First-principles data

We ran DFT-r2SCAN on Sr₅Ga₂Bi in I4/mcm, No. 140 and found that its Vzz(Ga) is 4.28 ×10²¹ V/m², its Ga quadrupolar asymmetry parameter ηQ is 0.48, its magnitude of CQ(Ga) is 17.7 MHz, its maximum gallium nuclear quadrupole resonance (NQR) frequency is 9.17 MHz, its Vzz(Bi) is 6.44 ×10²¹ V/m² and its Bi quadrupolar asymmetry parameter ηQ is 0.00.
When Tl₃PaU₂Te₆ in C2/m, No. 12 is calculated with r2SCAN+rVV10, the density of electronic states at εF is 0.26 per eV per atom.